{"compound": "SrBiSe₃ (strontium bismuth selenide)", "space_group": "P2₁2₁2₁", "method": "r2SCAN+rVV10", "heat of formation [eV/atom]": -1.2}
{"compound": "KCo₂Cl₆ (potassium cobalt chloride)", "space_group": "C2/c", "method": "r2SCAN+U+rVV10", "heat of formation [eV/atom]": -1.1}
{"compound": "Ta₄NiRh intermetallic", "space_group": "I422", "method": "r2SCAN meta-GGA", "heat of formation [eV/atom]": -0.3}
{"compound": "KSr₂PuCl₈ (potassium strontium plutonium chloride)", "space_group": "P2/m", "method": "r2SCAN+rVV10", "heat of formation [eV/atom]": -2.6}
{"compound": "Sc₄Pt₃Ag intermetallic", "space_group": "R3̄m", "method": "r2SCAN meta-GGA", "heat of formation [eV/atom]": -1.1}
{"compound": "C₁₆H₁₄N₄S₂", "space_group": "Pc", "method": "r2SCAN+rVV10", "heat of formation [eV/atom]": 0.0}
{"compound": "Na₃LuBr₆ (sodium lutetium bromide)", "space_group": "P3̄1c", "method": "r2SCAN+rVV10", "heat of formation [eV/atom]": -1.9}
{"compound": "SrLa₂Pt₂ intermetallic", "space_group": "P4/mbm", "method": "r2SCAN meta-GGA", "heat of formation [eV/atom]": -0.9}
{"compound": "VRu3P2", "space_group": "Pmc21", "method": "r2SCAN meta-GGA", "heat of formation [eV/atom]": -0.7}
{"compound": "C₄H₄ClNOS", "space_group": "P2₁/c", "method": "r2SCAN+rVV10", "heat of formation [eV/atom]": -0.2}
{"compound": "Ba₂AgBi₂ intermetallic", "space_group": "C2/m", "method": "r2SCAN+rVV10", "heat of formation [eV/atom]": -0.9}
{"compound": "NiIn₆Bi₂ intermetallic", "space_group": "P6̄2m", "method": "r2SCAN+rVV10", "heat of formation [eV/atom]": 0.0}
{"compound": "Sc₄MgIr₅ intermetallic", "space_group": "P4/mmm", "method": "r2SCAN meta-GGA", "heat of formation [eV/atom]": -1.0}
{"compound": "InLa₆Ge₂S₁₄", "space_group": "P3", "method": "r2SCAN meta-GGA", "heat of formation [eV/atom]": -1.8}
{"compound": "LaZrPt intermetallic", "space_group": "P4/nmm", "method": "r2SCAN meta-GGA", "heat of formation [eV/atom]": -0.9}
{"compound": "Si(NH₃)₂F₄·2NH₃", "space_group": "Cmce", "method": "r2SCAN+rVV10", "heat of formation [eV/atom]": -1.2}
{"compound": "NbMoS₄ (niobium molybdenum sulfide)", "space_group": "Pm", "method": "r2SCAN+rVV10", "heat of formation [eV/atom]": -1.1}
{"compound": "C₉H₇CrO₃", "space_group": "P1̄", "method": "r2SCAN+rVV10", "heat of formation [eV/atom]": -0.3}
{"compound": "AgNa₂SbCl₆", "space_group": "R3", "method": "r2SCAN+rVV10", "heat of formation [eV/atom]": -1.4}
{"compound": "Sc₅Cr₂C₇ (scandium chromium carbide)", "space_group": "Cmmm", "method": "r2SCAN meta-GGA", "heat of formation [eV/atom]": -0.5}
{"compound": "Na₂SrPaF₈ (sodium strontium protactinium fluoride)", "space_group": "I4̄m2", "method": "r2SCAN meta-GGA", "heat of formation [eV/atom]": -3.8}
{"compound": "CaTiSe₃ (calcium titanium selenide)", "space_group": "P6₃/mmc", "method": "r2SCAN+rVV10", "heat of formation [eV/atom]": -1.4}
{"compound": "Zr₃NiAl₃Si₂ (zirconium nickel aluminum silicide)", "space_group": "P6̄2m", "method": "r2SCAN meta-GGA", "heat of formation [eV/atom]": -0.8}
{"compound": "ZrNb₂P (zirconium niobium phosphide)", "space_group": "Cmcm", "method": "r2SCAN meta-GGA", "heat of formation [eV/atom]": -0.9}
{"compound": "Cs3Pr2DyS6", "space_group": "C2/m", "method": "r2SCAN+rVV10", "heat of formation [eV/atom]": -2.1}
{"compound": "Mg3V2Al18", "space_group": "Fd-3m", "method": "r2SCAN meta-GGA", "heat of formation [eV/atom]": -0.2}
{"compound": "LaBaO₂Cl", "space_group": "P4mm", "method": "r2SCAN+rVV10", "heat of formation [eV/atom]": -3.3}
{"compound": "CeNp5S6", "space_group": "C2/m", "method": "r2SCAN meta-GGA", "heat of formation [eV/atom]": -2.1}
{"compound": "C16H8Cl3Cu2N4S4Se4", "space_group": "P-1", "method": "r2SCAN+rVV10", "heat of formation [eV/atom]": 0.1}
{"compound": "LaPt₂AlSi (lanthanum platinum aluminum silicide)", "space_group": "P4/nmm", "method": "r2SCAN meta-GGA", "heat of formation [eV/atom]": -1.2}
{"compound": "pentahydrite (MgSO₄·5H₂O)", "method": "r2SCAN+rVV10", "heat of formation [eV/atom]": -1.4}
{"compound": "PdAu₆Zn intermetallic", "space_group": "I4/mmm", "method": "r2SCAN meta-GGA", "heat of formation [eV/atom]": -0.1}